{"formula": "Sc5MgNi4", "sg": "P4/mmm", "xc": "r2SCAN", "V/N [Å³ per atom]": 17.2}
{"formula": "Zn(OH)2", "sg": "P212121", "xc": "r2SCAN", "∂Eg/∂p [meV/GPa]": 29.4, "calculated band-gap deformation potential dE_g/d ln V [eV]": -1.28, "calculated V(∂Eg^dir/∂V) [eV]": -1.28, "hydrostatic bulk modulus [GPa]": 43.4}
{"formula": "CsRbHfTe3", "sg": "C2/c, no. 15", "xc": "r2SCAN+rVV10", "mean Bader atomic volume of cesium [Å^3]": 43.1, "mean Bader atomic volume of rubidium [Å^3]": 30.5, "mean Bader atomic volume of hafnium [Å^3]": 16.8, "mean Bader atomic volume of tellurium [Å^3]": 53.5}
{"formula": "YVGe", "sg": "P4/nmm", "xc": "r2SCAN", "mean Bader atomic volume of yttrium [Å^3]": 17.4, "mean Bader atomic volume of vanadium [Å^3]": 13.6, "mean Bader atomic volume of germanium [Å^3]": 27.4}